Calculated properties

Y2PdPt2 in P4/mbm
functional: DFT-r2SCAN
ε_1 at 633 nm: 1.6
ε_2 at 633 nm: 16

In2O6SnSr in #148
functional: DFT-r2SCAN
electron DOS effective mass: 0.35 m0
effective density of states in the conduction band at 300 K: 5.2e+18 cm^-3
energy separation to the next conduction band: 3.31 eV
hole effective mass: 4.2 m0
valence-band density-of-states effective mass: 20 m0
N_v at 300 K: 2.2e+21 cm^-3

AgHf2Pt9 in #123
functional: DFT-r2SCAN
bulk modulus B_0: 234 GPa

Al10Cr in #227
functional: DFT-r2SCAN
electron occupation of the 3d subshell per chromium atom: 5.6
E_F-referenced center of mass of the occupied Cr 3d partial DOS: -2.12 eV
electron occupation of the 3p subshell per aluminum atom: 2.1
E_F-referenced center of mass of the occupied Al 3p partial DOS: -4.29 eV